We ran r2SCAN on a Zn atom (bonded to 4 O; 3.77 Å from the defect) at interstitial H (charge +1; as a hydroxyl; nearest metals Ga at 2.4 Å, In at 2.5 Å, In at 2.7 Å, In at 2.9 Å and In at 3.0 Å) in amorphous InGaZnO4 (a-InGaZnO4) (remark: such values missed their lab check; a learned potential made the glass; the sign means little, as η is near 1) and found that its quadrupole coupling C_Q of ⁶⁷Zn is -42.7 MHz and its field-gradient asymmetry η is 0.91.